DFT results

compound & symmetry & functional & remark & formation energy [eV/atom] \\
\hline
Mo2CuRh & I4/mmm & MACE-MPA-0 (machine-learned potential) & - & 0.05 \\
V2ReCuAs2 & Imma, #74 & DFT (r2SCAN) & - & -0.20 \\
MgGeS2 & R-3m, #166 & AM05 & - & -0.82 \\
VWTi2Si4 & Pmm2 & MS-PBEl & doubtful: it includes the strain energy of another functional's geometry & -0.30 \\